{"formula": "interstitial H near the interface of amorphous La2O3 on amorphous SiO2", "case": "2.8 Å into the amorphous La2O3 from interface 1, bonded to 1 La + 1 O at charge +1, bonded to 4 La at charge -1", "xc": "r²SCAN", "remark": "one site in one model; not converged with the cell's size; its depth differs with its charge; the same calculation in HSE06 missed its lab check", "ε(+1/-1) − E_VBM, a-La₂O₃ [eV]": 2.42}